First-principles data

the gas-phase protolysis Ru(Me-amd)2(CO)2 + HCl → Ru(Me-amd)Cl(CO)2 + HMe-amd (HMe-amd: N,N'-dimethylacetamidine, Me-amd: N,N'-dimethylacetamidinate) was studied in ωB97M-V//ωB97X-D3(BJ) (remark: this method missed its lab check on activation energies; DFT didn't confirm the whole path), where its enthalpy of the singlet transition state for step 2 of 2 relative to the separated reactants at 298 K equals -19.5 kJ/mol.